Computed values

Hf2S4Se2Zr in C2 | MGGAC (remark: doubtful) | electron band mass 0.63 mₑ
IScTe in Pmmn, 2D slab, layer count 3 | r²SCAN+D3(BJ) (remark: doubtful) | electron band mass 1.20 mₑ
Li2RaGeTeSe3 in Cm | PBEsol | electron band mass 0.37 mₑ
SrSbO2Cl in Cmcm | vdW-DF2 | electron band mass 0.74 mₑ
tetragonal BrH4N, 2D slab, layer count 2 | LDA | electron band mass 0.41 mₑ
Ge2O16Si4SnZr in Cm | PBEsol | electron band mass 0.43 mₑ
Ca2O10Pb3Ti in P-1 | PBEsol | electron band mass 0.31 mₑ
wurtzite AlAs | HSE06 | electron band mass 0.30 mₑ [experimental value: AlAs (F-43m): electron mass 0.71 m_e (density-of-states, X minimum)]